First-principles data

Hf3V2Se8Te2 (P3m1), +0.75% uniaxial strain along [1-100]
functional: PBE+D3(BJ)
mean ε_trans: -0.178 %

SnGeSe4 (P-3m1, trigonal)
functional: r²SCAN+D3(BJ)
formation energy per atom: -0.28 eV atom⁻¹